First-principles data

Within r²SCAN, CsSnBr3 (P-1) is found to have a total magnetic moment per atom of 0.00 Bohr magnetons per atom.
Within r²SCAN, Lu2Rh3Ge (R-3m) is found to have a total magnetic moment per atom of 0.00 Bohr magnetons per atom.
LiCrVO₄ (Imma) was studied in r²SCAN, where its total magnetic moment per atom equals 0.00 Bohr magnetons per atom.
Within r²SCAN, Fe₃Ir₂ (P3̄m1) is found to have a total magnetic moment per atom of 0.58 Bohr magnetons per atom.
Li₂ZrS₃ (P2₁/m) was studied in GGA-PBE, where its total magnetic moment per atom equals 0.00 Bohr magnetons per atom.
FeSb₃O₈ (Amm2) was studied in r²SCAN+U (remark: the magnetic order is undecided), where its total magnetic moment per atom equals 0.02 Bohr magnetons per atom.
Within GGA-PBE, Na2PdPb (F-43m) is found to have a total magnetic moment per atom of 0.00 Bohr magnetons per atom.
gamma-MnO(OH) was studied in r²SCAN+U, where its total magnetic moment per atom equals 1.00 Bohr magnetons per atom.
C15b ZrNi₅ was studied in GGA-PBEsol (remark: the magnetic order is undecided), where its total magnetic moment per atom equals 0.06 Bohr magnetons per atom.
Within r²SCAN+rVV10, Tl₆PbI₁₀ (P3̄1c) is found to have a total magnetic moment per atom of 0.00 Bohr magnetons per atom.
Within r²SCAN, SrFeP (P63/mmc) is found to have a total magnetic moment per atom of 0.00 Bohr magnetons per atom.
Pd₆Bi₃Sb (Pmm2) was studied in r²SCAN, where its total magnetic moment per atom equals 0.00 Bohr magnetons per atom.
Hf₂Ir₅Cu (I4/mmm) was studied in GGA-PBE, where its total magnetic moment per atom equals 0.00 Bohr magnetons per atom.
Ta₃Ir₇Cu₁₀ (P4/mmm) was studied in GGA-PBE, where its total magnetic moment per atom equals 0.00 Bohr magnetons per atom.
Within GGA-PBE, Ta5Si3C (P63/mcm) is found to have a total magnetic moment per atom of 0.00 Bohr magnetons per atom.
Sr₅Ti₂O₉ (I4/mmm) was studied in r²SCAN, where its total magnetic moment per atom equals 0.00 Bohr magnetons per atom.
Within r²SCAN+U, NiNbCl6 (P312) (remark: the magnetic order is undecided) is found to have a total magnetic moment per atom of 0.00 Bohr magnetons per atom.
Within GGA-PBE, Ni2Ta4O11 (P1) is found to have a total magnetic moment per atom of 0.12 Bohr magnetons per atom.
Within r²SCAN, CuNbS₂ (P6̄m2) is found to have a total magnetic moment per atom of 0.00 Bohr magnetons per atom.
PdAsS (P213) was studied in r²SCAN, where its total magnetic moment per atom equals 0.00 Bohr magnetons per atom.
VMnFe₄Si₂ (P4/mmm) was studied in r²SCAN, where its total magnetic moment per atom equals 0.00 Bohr magnetons per atom.
Within r²SCAN+rVV10, Tl₂AgSbS₄ (Cc) is found to have a total magnetic moment per atom of 0.00 Bohr magnetons per atom.
Within GGA-PBE, GdVN₂S (Cmcm) is found to have a total magnetic moment per atom of 1.35 Bohr magnetons per atom.
CaFe₂Ni₃ (P6/mmm) was studied in r²SCAN, where its total magnetic moment per atom equals 1.26 Bohr magnetons per atom.
Within r²SCAN+D4, Au₃ScCl₆ (C2/m) is found to have a total magnetic moment per atom of 0.00 Bohr magnetons per atom.
Within GGA-PBE, KAgNi₂F₆ (Fm3̄m) is found to have a total magnetic moment per atom of 0.00 Bohr magnetons per atom.
CoRh₈ (I4/mmm) was studied in r²SCAN, where its total magnetic moment per atom equals 0.00 Bohr magnetons per atom.
Within r²SCAN+rVV10, Cs₂Hg₃Te₄ (Ibam) is found to have a total magnetic moment per atom of 0.00 Bohr magnetons per atom.
Within r²SCAN, PdH (Fm3̄m) is found to have a total magnetic moment per atom of 0.00 Bohr magnetons per atom.
Within r²SCAN, K2Ni3S2 (R-3m) is found to have a total magnetic moment per atom of 0.00 Bohr magnetons per atom.
Co₂InSe₄ (Pmn2₁) was studied in r²SCAN, where its total magnetic moment per atom equals 0.00 Bohr magnetons per atom.
PrMg₃ (Fm3̄m) was studied in r²SCAN+rVV10 (remark: 4f moments left out), where its total magnetic moment per atom equals 0.00 Bohr magnetons per atom.